Computed values

MgCd3SSe3 [R3m], (11-20) surface, 10.6 Å film
functional: RPBE
IP: 5.77 eV

HfVO4 [Cmmm], (100) surface, 6.5 Å film
functional: DFT-LDA
electron affinity χ: 5.99 eV

AlB$_5$N$_6$ [P-62m]
functional: PBE+D3(BJ)
atomic volume: 9.5 Å³/atom

L12 Fe$_3$Ga
functional: DFT (PBEsol)
net magnetic moment μ: 1.72 μB/atom

Ga$_3$InN$_4$ [Cm]
functional: GFN1-xTB (tight binding)
atomic volume: 13.9 Å³/atom

antimony trisulfide [C2/m], nanosheet, thickness of 2 layers
functional: PBE+D3(BJ)
electron affinity χ: 4.80 eV

Na$_2$NiO$_2$ [C2/m], Cu dopant on a Ni site (Cu$_{Ni}$), 1 of 7 replaced
functional: PBE0
calculated largest eigenvalue gap in the neighborhood of the Fermi level: 3.850 eV
calculated energy separation between the highest filled and lowest empty states: 3.850 eV
total spin magnetic moment of the cell: 1 μB
highest spin magnetic moment among all atomic sites: 0.686 μB

T′-phase lanthanum cuprate(1 0 0) surface, slab thickness = 10.0 Å
functional: DFT (PBEsol)
remark: doubtful: it includes the strain energy of another functional's geometry
E$_{surf}$: 1.22 J m⁻²

orthorhombic lanthanum tantalate, N dopant on an O site (N$_{O}$) (site 2 of 4), 1 of 16 replaced
functional: DFT (PBEsol)
remark: doubtful
highest spin magnetic moment among all atomic sites: 0.461 μB

Ga$_2$TeSe [P3m1], nanosheet, thickness of 2 layers
functional: PBE+D3(BJ)
energy of cleavage: 0.34 J m⁻²

TiTaSi4 [F222], (110) surface, 4.1 Å film
functional: DFT (PBEsol)
remark: doubtful
mean density of states in a window of roughly ±0.2 eV centred on E$_F$: 0.690 states/eV per atom

NaLiNb$_2$O$_6$ [R3], neutral Nb self-interstitial (Nb$_{i}$), supercell size: 40 atoms, reference: pure elements
functional: vdW-DF-cx
remark: doubtful: it includes the strain energy of another functional's geometry
energy of formation: 2.33 eV

GaAlSb2 [R3m], (11-20) surface, 6.6 Å film
functional: PBE+D3(BJ)
E$_{surf}$: 0.73 J m⁻²

Au$_5$Ag, (100)-oriented film, film thickness ~14 Å, {111}-oriented with respect to the parent cubic axes, Zn in place of the outermost Au
functional: DFT (PBEsol)
workfunction: 4.53 eV

HfZrO4 [I41/a], (110) surface, 7.1 Å film
functional: TPSS
electron affinity χ: 2.09 eV

V$_3$Co$_2$NiSi$_3$ [P3m1], Mn dopant on a Ni site (Mn$_{Ni}$), 1 of 4 replaced
functional: MACE-MPA-0 (machine-learned potential)
energy of substitution: 0.03 eV